monoclinic HfO₂, N_O-Ta_Hf pair, charge 0, at a 4-fold site of O, C1 symmetry, atom: the defect's N, with 1 Ta, 3 Hf and 4 O as neighbours
functional: HSE06 at r2SCAN's lattice
largest wavenumber from the one-atom partial Hessian (rest of the lattice frozen): 716 1/cm

InMe3 adsorbed on a free monolayer of WSe2, molecular adsorbate, areal density 0.66 nm⁻²
functional: r2SCAN+rVV10
surface deformation energy: 0.00 eV
E_def(adsorbate): 0.04 eV
interaction energy between the deformed adsorbate and the deformed surface: -0.61 eV
ΔEc,nl on adsorption (nonlocal dispersion term): -0.36 eV

RuAl intermetallic (Pm3̄m), Ge_Al center
functional: DFT-r2SCAN
net Bader charge of germanium: 0.24 e
local magnetic moment on Ge: 0.0 Bohr magnetons
relaxation volume: 0.0 Å³
closest Ge-Ru contact: 2.55 angstrom
closest Ge-Al contact: 3.02 angstrom

wurtzite AlN with Ga on 16.7% of the cation sites and La on 16.7% of the cation sites, stress-free, one quasi-random Al32Ga8La8N48 cell, single domain
functional: DFT (LDA)
remark: not checked against measurements
stress-form piezoelectric constant (e33): 1.31 C/m2
stress-form piezoelectric constant (e31): -0.60 C/m2
stress-form piezoelectric constant (e15): -0.57 C/m2
e31,f piezoelectric coefficient of a substrate-clamped film: -1.06 C/m2

a-In-Ga-O (cation ratio In:Ga = 1:5), O vacancy holding one H (charge 0; as H on metal; the missing O was bonded to 3 Ga; nearest metals Ga at 1.8 Å, Ga at 1.8 Å, Ga at 2.4 Å, Ga at 3.4 Å and Ga at 3.5 Å)
functional: DFT-r2SCAN
remark: not checked against measurements; a learned potential made the glass; this form is never the stable one in HSE06
standard deviation of the complete electron paramagnetic resonance line shape from hyperfine coupling to indium, gallium and hydrogen nuclei: 185.9 mT
standard deviation of the full EPR spectrum due to In, Ga and H hyperfine splittings excluding the largest-contributing nucleus: 44.0 mT
unpaired-spin participation ratio relative to the cell size (about 180 atoms): 0.046

Mo(110), with half a layer of O in threefold hollows (2×1), I atom (bonded to Hf, and to Mo of the surface) of intact adsorbed HfI4, coverage 0.89 per nm²
functional: r2SCAN ΔSCF on r2SCAN+rVV10 geometries
remark: not checked against measurements
I 3d5/2 XPS chemical shift referenced to I bonded to Hf in the free HfI₄ molecule after addition of the adsorbate-free surface's work function: -1.56 eV
initial-state contribution to the iodine 3d5/2 chemical shift from iodine bonded to hafnium in HfI₄ vapour, corrected by adding the adsorbate-free substrate's work function: 0.70 eV
final-state contribution to the I 3d5/2 core-level shift relative to I bonded to Hf in gas-phase HfI₄, with the work function of the adsorbate-free surface added: -2.26 eV

Co(CO)₃(NO) on the Ru(0001) surface covered by one monolayer of H occupying fcc threefold hollows, coverage 0.99 per nm², reacted: CoC3HNO4 (with H from the surface, on H and Ru)
functional: rev-vdW-DF2
remark: not checked against measurements; other products may be lower
energy of reactive adsorption from the gas phase, negative for exothermic adsorption: -0.49 eV

amorphous InGaZnO₄, O atom (bonded to 2 In and 1 Ga; 3.90 Å from the defect) at interstitial H (charge -1; as a hydroxyl; nearest metals Zn at 2.4 Å, Ga at 2.4 Å, Zn at 2.5 Å, In at 2.7 Å and In at 2.8 Å)
functional: HSE06 on r2SCAN geometries
remark: such values missed their lab check; a learned potential made the glass; metals trap two of the electrons, and in HSE06 such forms are almost never as stable as charge +1
electric quadrupole coupling constant C_Q of the O-17 nucleus: 4.06 MHz

tantalum silicide TaSi₂ (P6₄22), (112̄1) surface, outer planes as cut: Si/TaSi/Si/TaSi at depths of 0.0/0.1/1.5/1.6 Å
functional: rev-vdW-DF2
remark: not checked against measurements
work function Φ: 4.6 eV
experimental value: TaSi2 (P6222): work function = 4.71 eV (298 K)

CCCCC(ads) → CCCC(ads) + C(ads) on Si-terminated NbSi₂(101̄2)
functional: RPBE//rev-vdW-DF2
remark: the surface itself rearranges
activation energy (Ea) relative to the adsorbed reactant state: 1.44 eV

Nb3B3C (Cmcm), r2SCAN structure, axes c < a < b
functional: LAK + Boltzmann transport with a constant mean free path
remark: not checked against measurements
transverse orbital magnetoresistance Δρ/ρ at Bλ = 100 T nm (averaged over three axes): 4.3 %
transverse orbital magnetoresistance Δρ/ρ at Bλ = 1000 T nm (averaged over three axes): 95 %
longitudinal orbital MR (three-axis average, field × mean free path = 100 T nm): 2.1 %
longitudinal orbital MR (three-axis average, field × mean free path = 1000 T nm): 24 %

OH-terminated amorphous SiO₂ (4.1 OH nm⁻²), reaction O-H* + Ru(cymene)(chd) → O-Ru(cymene)(chd·H)* (Ru(cymene)(chd) = (1,3-cyclohexadiene)(p-cymene)ruthenium) at a full inhibitor layer of (dimethylamino)trimethylsilane (bound by SiMe3(NMe2) + H* → SiC3H9* + C2H7N; 2.8 per nm²), less one molecule per cell,, 10 Pa gas pressure, 1.45 nm² cell
functional: transition-state theory on r2SCAN+rVV10
remark: not checked against measurements; an unconfirmed saddle; one patch of a glass that a learned potential made; the product can fall back, so it assumes a further step that takes 1 s; the slab has a lower form; with estimated vibrations
log10(net TOF / s⁻¹) at 150 °C, without competing reactions: -16.1
log10(net TOF / s⁻¹) at 250 °C, without competing reactions: -16.1
log10(net TOF / s⁻¹) at 350 °C, without competing reactions: -16.2

isolated slab with 5 metal-atom layers built from bulk ferroelectric Pca21 Hf₀.₅Zr₀.₅O₂ in the (111) orientation, polar axis c, Hf and Zr in alternate planes, in-plane lattice relaxed, with areas as cut, with 1 × (OH⁻ added on the positive face and H⁺ added on the negative face) per 45 Å² cell
functional: one-shot HSE06 on r2SCAN+rVV10 orbitals and geometries
remark: not checked against measurements; sensitive to the arrangement of H; the k-mesh can miss a band edge
ionisation energy of the positively polarised face: 7.26 eV
IE of the P⁻ face: 7.15 eV
electron affinity χ of the positively poled surface: 1.63 eV
electron affinity E_vac − EC on the side with negative bound polarization charge: 1.52 eV
computed Eg (counting any surface states): 5.6 eV

NH₂/NH-terminated a-Si₃N₄ (4.3 NH₂ nm⁻², 4.3 NH nm⁻²), Br atom (no bond to the surface; accepting 3 H bonds from N) of reacted HBr (split into Br (with no bond to the surface) and H (on N)), adsorbate coverage of 0.86 per nm²
functional: HSE06 ΔSCF on r2SCAN+rVV10 geometries
remark: its lab check passed, but had no case like this; one small patch, and a learned potential made the glass; the surface is metastable, as it has a lower form; other products may be lower
Br 3d5/2 core-level binding energy (CLBE, from the surface's pre-adsorption vacuum level, aligned to one measured peak): 71.28 eV

freestanding (112̄0)-oriented α-Al₂O₃ (corundum structure, R3̄c) film 6 cation layers thick, hkl for a 4.8 × 4.8 × 13.0 Å cell, 1 O_ads (peroxo) per 36 Å² cell per side
functional: r2SCAN+rVV10
remark: not checked against measurements
specific surface energy (mean of both faces, relative to the crystal and free O2 at 0 K): 2.6 J m⁻²
relative energy (bulk R3̄c corundum plus free O₂ at 0 K taken as zero): 483.4 meV per cation
E_ads per O bound as peroxide (vs. bare film + O₂, negative if favorable): 0.181 eV
absolute vacuum-level difference between the two surfaces: 0.00 eV
Δ(E_vac − E_VBM) relative to the bare film (bulk VBM, mean of the two faces): 0.14 eV

the reaction CHNH2* → CNH2* + H* on Al-terminated Al3Ti(110)
functional: rev-vdW-DF2
remark: not checked against measurements
ΔEr (each adsorbed species calculated separately): 0.11 eV

Hf0.5Zr0.5O2/SiO2 on Si(001), Si atom (bonded to 1 O at 1.61 Å and 2 Si at 2.29 Å; 0.0 Å from the defect's centre; 1.0 Å into the Si from the Si/SiO2 interface at the channel's upper face) at a Si dangling bond (backed by two Si and one O) (charge +1; 1.0 Å into the Si from the Si/SiO2 interface at the channel's upper face) in a stack
functional: DFT-HSE06
remark: one small model of the interface
q_IAO(Si) in the ground state: 0.85 e

aluminum arsenide AlAs (F4̄3m), Sn_As at the (110) APB, laterally displaced from the ideal structure, net charge -1 e (e > 0)
functional: DFT-r2SCAN
nearest-neighbour distance of Sn at the site closest to the fault plane: 2.59 angstrom
shortest interatomic distance to Sn at a site far from the fault: 2.554 angstrom

Ti adatom on Al(111)
functional: r2SCAN+rVV10
shortest adatom–Al bond length at the global-minimum site: 2.59 angstrom
adatom height at the lowest-energy site, relative to the outermost atom of the clean surface: 1.94 angstrom
magnitude of the adatom's Hirshfeld magnetic moment (spin only) at the lowest-energy site: 2.02 Bohr magnetons

4H-SiC(0001) slab with every top-layer silicon atom terminated by one OH group, reaction O-H* + MoF6 → O-MoF5* + HF, 0.98 nm² periodic slab model
functional: r2SCAN+rVV10
remark: this method missed its lab check on barriers; a higher saddle may lie on the way; on the hexagonally stacked one of this polytype's two terraces
transition-state energy relative to the separated reactants: -0.14 eV

N(CH₃)₃* → CH₃N(CH₂)CH₃* + H* on Al/Sc-terminated Al₃Sc(111)
functional: RPBE//rev-vdW-DF2
remark: not checked against measurements
ΔEr (each adsorbed species calculated separately): 0.23 eV

Ge (Fd3̄m), shear plane (111), shear direction [112̄], constant isotropic confining pressure 4 GPa, all other stresses relaxed, stress and strain zeroed after pressurization
functional: DFT-r2SCAN
lowest phonon frequency on a small supercell's q-grid at shear strain γ = 21% (zone-center acoustic modes omitted, negative for an unstable mode): 1.96 THz

the gas-phase abstraction Rh(cod)Cp + OH → Rh(cyclo[CH2CH2CHCHCH2CHCHCH])Cp + H2O, cod: 1,5-cyclooctadiene
functional: PW6B95-D3(BJ)//ωB97X-D3(BJ)
remark: the same calculation in ωB97M-V missed its lab check on activation energies
ΔH‡(298 K) relative to separated reactants on the doublet surface: -6.9 kJ mol⁻¹

gas-phase reaction e + Sb(SiH₃)₃ → SiH₃⁺ + Sb(SiH₃)₂ + 2e
functional: ωB97M-V//ωB97X-D3(BJ)
remark: not checked against measurements
thermodynamic threshold energy at 0 K: 10.53 eV